compound	space group	system	measured	functional	remark	result
Ir2Al9	No. 14	(001) surface, 13.1 Å film	-	DFT (PBE)	-	average nearest-neighbor distance 2.515 angstrom; slab thickness d between the centres of the outermost atoms 12.60 angstrom; shortest nearest-neighbor distance 2.430 angstrom
wurtzite ZnS	P63mc	-	ZnS (zincblende, F-43m): formation enthalpy = -206 kJ/mol (298.15 K)	SCAN	doubtful: it includes the strain energy of another functional's geometry	formation energy per atom -0.95 eV/atom
Ti3Co3SiGe2	P-6	-	-	PET-OMat-S (machine-learned potential)	-	average volume per atom 13.5 Å3/atom
NiCoS2	No. 164	(10-10) surface, 11.6 Å film	-	DFT-LDA	doubtful: it includes the strain energy of another functional's geometry	surface energy γ 0.77 J/m²
InBTeF4	No. 216	point defect As_Te, 1 in 4	-	revPBE	doubtful: it includes the strain energy of another functional's geometry	substitution energy E_sub 1.36 eV
TaGa2Al	No. 119	(100) surface, 5.7 Å film	-	DFT (PBE)	doubtful: it includes the strain energy of another functional's geometry	surface energy γ 1.78 J/m²
beta-bismuth trifluoride	-	(010) surface, 10.8 Å film	-	HSE06@PBE	-	calculated minimum direct band gap 6.146 eV
BaCa5	No. 12	-	-	r2SCAN meta-GGA	-	average volume per atom 46.4 Å3/atom